Computed values

Mg₄CuAg₃Sb₄ in P4̄3m was studied in PET-OMAD-S (machine-learned potential), where its shear modulus (Hill average) equals 19.64 GPa, its Young's modulus (Hill average) equals 53.34 GPa, its highest zone-centre vibration of the computed cell equals 207.5 cm⁻¹, its energy of mixing from MgAgSb and MgCuSb in the F-43m structure equals 2.218 meV/atom, its Poisson's ratio (Hill average) equals 0.358 and its longitudinal speed of sound in a polycrystal equals 3.798 km/s.

Within AM05, Hf₆MoWCo₄ in I4/mmm (cell parameters taken from Al₆MoWCo₄) is found to have a density of states within about 0.4 eV of the Fermi level of 0.821 states/eV per atom.

Pb₄GeTe₅ in I4/mmm was studied in GFN1-xTB (tight binding), where its shear modulus (Hill average) equals 44.71 GPa, its Young's modulus (Hill average) equals 115.8 GPa, its elastic constant C11 equals 150.1 GPa, its elastic constant C12 equals 125.9 GPa, its elastic constant C13 equals -4.68 GPa and its elastic constant C33 equals 312.5 GPa.

Re6AlGe in Pm-3 was studied in r²SCAN+rVV10, where its density of states within about 0.2 eV of the Fermi level equals 0.756 states/eV per atom.

Within r2SCAN meta-GGA, VFe₄Pd in F4̄3m (remark: doubtful) is found to have a density of states within about 0.2 eV of the Fermi level of 0.591 states/eV per atom, a spin polarisation near the Fermi level of -55.50 % and a largest spin moment on one atom of 2.757 μB.

Sr₅MgS₆ in C2/m (uniaxial strain ε = -2.4% along [010]) was studied in HSE06 hybrid DFT, where its lattice constant a equals 7.281 Å, its lattice constant b equals 12.25 Å, its lattice constant c equals 7.270 Å, its density equals 3.550 g/cm³, its mean distance to the nearest neighbour equals 2.855 Å and its shortest distance from Mg to its first shell of neighbours equals 2.787 Å.

Within r²SCAN+D3(BJ), AlGaTe₃ in Cmc2₁ (remark: without LO-TO splitting) is found to have a highest zone-center phonon frequency of 287 cm-1.

Hf₅Hg in P4/mmm was studied in TM, where its density of states within about 0.2 eV of the Fermi level equals 1.123 states/eV per atom.